Calculated properties

single H atom trapped in an O vacancy in amorphous InGaZnO4, cooled at 3 K/ps; HISS (remark: a learned potential made the glass; not checked against measurements; leaves out levels buried in the valence band; some of its traps are shallow in r2SCAN, and may ionise in a larger cell); SD over sites of the filled KS defect level, q = -1: 0.35 eV